{"formula": "ZnCaO2", "sg": "R3m", "xc": "HSE06@PBE", "calculated direct gap Eg,dir [eV]": 3.255}